Simulation summary

1. diamond (C), substitutional gallium impurity, charge 0, spin 1/2, about C3v symmetry, nucleus: C with 4 C at 1.52 to 1.56 Å, 4.17 Å from the atom with the most spin, mean of 3 alike: r²SCAN on HSE06 geometries (remark: in a test radical the isotropic part was over 25% off the all-electron value) ¹³C Fermi contact term a 3.14 MHz, anisotropic ¹³C HFC A_aniso (A∥ = A_iso + 2A_aniso) 2.59 MHz
2. 4H-CSi, pair made of silicon-site beryllium and silicon-site vanadium, 4H polytype, charge 0, spin 1/2, on the hexagonal site of Si and the quasi-cubic site of Si, about C1 symmetry, nucleus: C with 1 Be at 1.82 Å and 3 Si at 1.85 to 1.87 Å, 3.19 Å from the atom with the most spin: PBEsol on HSE06 geometries ¹³C Fermi contact term a 11.2 MHz, anisotropic ¹³C HFC A_aniso (A∥ = A_iso + 2A_aniso) 8.93 MHz, integrated spin magnetization in the atom's Voronoi volume 0.085 electrons